First-principles data

dielectric-dependent r2SCAN hybrid on r2SCAN geometries run on hexagonal C1 Si1 (P6_3mc), substitutional Mg on the Si site at the C core of the basal 30° Shockley partial dislocation, 4H polytype, Burgers vector 1/3⟨1-100⟩, line along ⟨11-20⟩, glide plane (0001), core structure: glide set, with its core atoms paired along the line, one defect per 12.3 Å of line (remark: the same calculation in r2SCAN missed its lab check in Si) finished: binding energy to the dislocation (positive if they attract, Fermi level at mid-gap, charge -1 at the core and -2 in the bulk) = 1.01 eV